Calculations on EuGa2S2Se2 (space group Pm) (+3% biaxial strain in the (001) plane) with PET-OMat-S (machine-learned potential) yield an E(ε) − E(0) of 7.803 meV atom⁻¹ and a mean in-plane stress σ_∥ (positive = tensile) of 1.549 GPa.
Calculations on Al8CuRh2Co (space group Cmmm, no. 65) (-3% biaxial strain in the (100) plane, other dimensions held) with CHGNet 0.3.0 (machine-learned potential) yield an E(ε) − E(0) of 23.01 meV atom⁻¹ and a mean in-plane stress σ_∥ (positive = tensile) of -8.490 GPa.
Calculations on hexagonal diamond Si (space group P63/mmc) (+1.2% uniaxial strain along [1-100]) with CHGNet 0.3.0 (machine-learned potential) yield an E(ε) − E(0) of 0.886 meV atom⁻¹ and a longitudinal stress in uniaxial tension (+) or compression (−) of 1.071 GPa.
Calculations on ordered Mg0.5Zn0.5O (space group P3m1, no. 156) (-1% biaxial strain in the (0001) plane) with LAK yield an E(ε) − E(0) of 1.806 meV atom⁻¹ and a mean in-plane stress σ_∥ (positive = tensile) of -2.255 GPa.
With PET-OMat-S (machine-learned potential), we obtain for PtCoFe6 (space group P4/mmm, no. 123) (+1.6% biaxial strain in the (100) plane, other dimensions held) an E(ε) − E(0) of 7.565 meV atom⁻¹ and a mean in-plane stress σ_∥ (positive = tensile) of 5.956 GPa.
With PBEsol, we obtain for ordered In0.25Al0.75N (space group P3m1, no. 156) (-1.2% uniaxial strain along [0001]) an E(ε) − E(0) of 1.593 meV atom⁻¹ and a longitudinal stress in uniaxial tension (+) or compression (−) of -3.514 GPa.
With r²SCAN+rVV10, we obtain for W2MoSi6 (space group C222) (-1.5% uniaxial strain along [001]) an E(ε) − E(0) of 3.708 meV atom⁻¹ and a longitudinal stress in uniaxial tension (+) or compression (−) of -6.059 GPa.
With PBEsol, we obtain for VMnBa2O6 (space group Pmm2, no. 25) (+3% biaxial strain in the (001) plane) (remark: doubtful) an E(ε) − E(0) of 15.41 meV atom⁻¹.
Calculations on ordered Sn0.5Ge0.5 (space group R-3m, no. 166) (+3% biaxial strain in the (0001) plane) with GFN1-xTB (tight binding) yield an E(ε) − E(0) of 12.14 meV atom⁻¹ and a mean in-plane stress σ_∥ (positive = tensile) of 2.102 GPa.
Calculations on PbGePBr (space group Pmn21, no. 31) (+1% biaxial strain in the (010) plane) with rev-vdW-DF2 yield an E(ε) − E(0) of 1.236 meV atom⁻¹ and a mean in-plane stress σ_∥ (positive = tensile) of 0.762 GPa.
Calculations on Al2Ga3InN6 (space group Cm, no. 8) (+2% biaxial strain in the (001) plane, other dimensions held) with PET-OMAD-S (machine-learned potential) yield an E(ε) − E(0) of 12.06 meV atom⁻¹ and a mean in-plane stress σ_∥ (positive = tensile) of 7.911 GPa.
With EAM (force field), we obtain for Al5CuCo (space group Cm, no. 8) (+1% biaxial strain in the (010) plane, other dimensions held) an E(ε) − E(0) of 2.016 meV atom⁻¹ and a mean in-plane stress σ_∥ (positive = tensile) of 2.088 GPa.